First-principles data

WSeTe in P3m1, No. 156, Bi$_{Te}$ center (site 4 of 4), Bi doping level: 8.33% | PBE+D3(BJ) (remark: doubtful: the moment doesn't fit the electron count, so bands are partly filled on this k-mesh) | net spin magnetic moment per cell 0.693 Bohr magnetons | maximum local spin moment 0.069 Bohr magnetons
B4 MgS, As$_{S}$ center, As doping level: 2.78% | DFT (PBEsol) | net spin magnetic moment per cell 1.002 Bohr magnetons | maximum local spin moment 0.300 Bohr magnetons
ordered Mg$_{0.5}$Zn$_{0.5}$Cl$_2$ in C2/m, No. 12, In$_{Mg}$ center, (100) biaxial strain ε = +1.6% ({0001} in hexagonal indices), substitution fraction 1/6 | vdW-DF-C09 | net spin magnetic moment per cell 1 Bohr magnetons | maximum local spin moment 0.443 Bohr magnetons
GaTe, Te$_{Ga}$ (q = 0) center (site 3 of 3) in a sheet, 36-atom host supercell | PBE+D3 | net spin magnetic moment per cell 1 Bohr magnetons | maximum local spin moment 0.394 Bohr magnetons
Ga2Al2P3As in Amm2, neutral As vacancy, 32-atom cell | DFT (PBEsol) (remark: doubtful) | net spin magnetic moment per cell 0.222 Bohr magnetons | maximum local spin moment 0.030 Bohr magnetons
ordered Ga$_{0.5}$Al$_{0.5}$N in Pmc2$_1$, No. 26, v$_{Ga}$ (q = 0) center, 32-atom host supercell | PW91 | net spin magnetic moment per cell 3 Bohr magnetons | maximum local spin moment 0.229 Bohr magnetons
SnSi$_5$C$_6$ in P3m1, No. 156, N$_{C}$ center (site 6 of 6), N doping level: 16.7% | DFT (r2SCAN) | net spin magnetic moment per cell 1 Bohr magnetons | maximum local spin moment 0.181 Bohr magnetons
V3CrO8 in Cmmm, Ta substituting for V (site 2 of 2), 1 in 6 | HSEsol | net spin magnetic moment per cell 10 Bohr magnetons | maximum local spin moment 2.302 Bohr magnetons
Al2AsSb in R3m, neutral Al vacancy (next to 1 As and 3 Sb), 28-atom cell | HSE03 (remark: doubtful) | net spin magnetic moment per cell 0.250 Bohr magnetons | maximum local spin moment 0.025 Bohr magnetons
CoNiAl$_2$ in C2/m, No. 12, Ga$_{Ni}$ center, biaxial ε$_∥$ = +0.5% on (001), doping level 1/8 | DFT (PBEsol) (remark: doubtful) | net spin magnetic moment per cell 1.804 Bohr magnetons
In$_2$Ga$_4$As$_5$Sb in P3m1, No. 156, v$_{In}$ (q = 0) center (next to 4 As), 36-atom host supercell | PBE+D3(BJ) (remark: doubtful: the moment doesn't fit the electron count, so bands are partly filled on this k-mesh) | net spin magnetic moment per cell 0.774 Bohr magnetons | maximum local spin moment 0.404 Bohr magnetons
ordered Hg$_{0.5}$Zn$_{0.5}$S in R3m, No. 160, S$_{Hg}$ (q = 0) center, 28-atom host supercell | DFT (PBE) | net spin magnetic moment per cell 2 Bohr magnetons | maximum local spin moment 0.589 Bohr magnetons
ordered Ga$_{0.75}$Al$_{0.25}$N in Cmmm, No. 65, C$_{N}$ center (next to 1 Al and 5 Ga), C doping level: 25% | DFT (PBEsol) (remark: doubtful) | net spin magnetic moment per cell 0.000 Bohr magnetons | maximum local spin moment 0.000 Bohr magnetons
CaMn$_2$Sb$_2$ in P$\bar{3}$m1, No. 164, Pb$_{Sb}$ center, 1/12 substitution | DFT (PBE) (remark: doubtful) | net spin magnetic moment per cell 0.145 Bohr magnetons | maximum local spin moment 3.834 Bohr magnetons
ordered In$_{0.25}$Ga$_{0.25}$Al$_{0.5}$N in Pmm2, No. 25, v$_{Ga}$ (q = 0) center, 32-atom host supercell | DFT (r2SCAN) | net spin magnetic moment per cell 3 Bohr magnetons | maximum local spin moment 0.551 Bohr magnetons
In2Ga3AlN6 in P3m1, Ge substituting for N (site 5 of 6), 4.17% Ge | PBE+D3(BJ) (remark: doubtful) | net spin magnetic moment per cell 0.125 Bohr magnetons | maximum local spin moment 0.033 Bohr magnetons
InSb in P3m1, No. 156, In$_{Sb}$ (q = 0) center, 36-atom host supercell | hybrid DFT (HSE06) (remark: doubtful) | net spin magnetic moment per cell 0.000 Bohr magnetons
W4Se5S3 in Cm, Bi substituting for S (site 1 of 3), 1 in 6 | PBE+D3(BJ) (remark: doubtful: the moment doesn't fit the electron count, so bands are partly filled on this k-mesh) | net spin magnetic moment per cell 0.748 Bohr magnetons | maximum local spin moment 0.086 Bohr magnetons
ordered W$_{0.5}$Mo$_{0.5}$SSe in P$\bar{6}$m2, No. 187, As$_{S}$ center, 25% As-doped, at a (0001) biaxial strain of +1.5% (ordered structure's axes) | RPBE (remark: doubtful) | net spin magnetic moment per cell 0.071 Bohr magnetons | maximum local spin moment 0.057 Bohr magnetons
chalcopyrite CaGeN$_2$, Sb$_{Ge}$ center, 1/8 substitution | DFT (PBE) | net spin magnetic moment per cell 0.926 Bohr magnetons | maximum local spin moment 0.149 Bohr magnetons
Hf3S5Se in P3m1, Ta substituting for Hf (site 3 of 3), 1 in 12 | DFT (PBEsol) (remark: doubtful) | net spin magnetic moment per cell 0.081 Bohr magnetons | maximum local spin moment 0.046 Bohr magnetons
Al4As3Sb in R3m, C substituting for As (site 2 of 3), 1 in 12 | DFT (PBE) (remark: doubtful: the moment doesn't fit the electron count, so bands are partly filled on this k-mesh) | net spin magnetic moment per cell 0.560 Bohr magnetons | maximum local spin moment 0.050 Bohr magnetons
NiBrI in R3m, S substituting for Br, 1 in 8 | PBE+D3(BJ) (remark: doubtful: the moment doesn't fit the electron count, so bands are partly filled on this k-mesh) | net spin magnetic moment per cell 0.768 Bohr magnetons | maximum local spin moment 1.231 Bohr magnetons
willemite-II Si$_3$N$_4$, N$_{i}$ (q = 0) center, 28-atom host supercell | rSCAN | net spin magnetic moment per cell 1 Bohr magnetons | maximum local spin moment 0.207 Bohr magnetons
CdMnSeTe in Cm, No. 8, Bi$_{Se}$ center, 1/8 substitution | DFT (PBEsol) | net spin magnetic moment per cell 1 Bohr magnetons | maximum local spin moment 3.961 Bohr magnetons
GeBi$_4$Te$_7$ in P$\bar{3}$m1, No. 164, v$_{Bi}$ (q = 0) center (site 2 of 2), 36-atom host supercell | DFT (LDA) (remark: doubtful: the moment doesn't fit the electron count, so bands are partly filled on this k-mesh) | net spin magnetic moment per cell 1.248 Bohr magnetons | maximum local spin moment 0.117 Bohr magnetons
GaAl$_2$N$_3$ in P3m1, No. 156, Hg$_{Ga}$ center, 1/4 substitution | PBE+D3(BJ) | net spin magnetic moment per cell 1 Bohr magnetons | maximum local spin moment 0.323 Bohr magnetons
ordered MoS$_{1.5}$Se$_{0.5}$ in P3m1, No. 156, F$_{S}$ center (site 2 of 3), 1/12 substitution | DFT (PBE) | net spin magnetic moment per cell 0.994 Bohr magnetons | maximum local spin moment 0.268 Bohr magnetons
ordered AlP$_{0.75}$Sb$_{0.25}$ in R3m, No. 160, S$_{P}$ center (site 1 of 3), 1/12 substitution | hybrid DFT (HSE06) (remark: doubtful) | net spin magnetic moment per cell 1 Bohr magnetons
InGa4N5 in I-4, neutral Ga interstitial, 30-atom cell | DFT (PBEsol) (remark: doubtful: the moment doesn't fit the electron count, so bands are partly filled on this k-mesh) | net spin magnetic moment per cell 0.778 Bohr magnetons | maximum local spin moment 0.106 Bohr magnetons
ordered W$_{0.25}$Mo$_{0.75}$S$_2$ in P$\bar{6}$m2, No. 187, Br$_{S}$ center (site 4 of 4), 1/24 substitution | rVV10 (remark: doubtful) | net spin magnetic moment per cell 0.257 Bohr magnetons | maximum local spin moment 0.036 Bohr magnetons
SD-Li$_2$PNO$_2$, v$_{N}$ (q = 0) center, 48-atom host supercell | DFT (PBEsol) | net spin magnetic moment per cell 1 Bohr magnetons | maximum local spin moment 0.077 Bohr magnetons